Simulation summary

DFT (r2SCAN) gives intermetallic CoPt2 (P6_3/mmc) a density of 17.46 g/cm³, an energy above competing phases of 70 meV/atom, a cohesive energy of 5.45 eV/atom and a states at Fermi level of 0.79 per eV per atom.
DFT (r2SCAN) predicts that the (110) surface of MgGa2SiN4 (Pmn21) has an ionization energy of 5.16 eV.
DFT (r2SCAN) gives AlTi2O5F (I4/m) a volume of 11.1 Å³ per atom.
r2SCAN+rVV10 gives the (0001) surface of K2Sc8S9 (P63/mmc) a work function of 3.16 eV.
r2SCANh gives NaMg7Zn15GaN16 (P3m1) a volume of 10.9 Å³ per atom.
hybrid DFT (HSE06) predicts that the hafnium zinc arsenide HfZnAs2 (I-42d) has a magnetic moment of 0.00 μB per atom.
DFT (r2SCAN) predicts that the lanthanum nickel germanide LaNiGe2 (Cmcm) has a calculated band gap of 0.00 eV.
DFT (r2SCAN) gives LaPtThN3 (P-1) a shear modulus of 77 GPa and a Young's modulus of 198 GPa.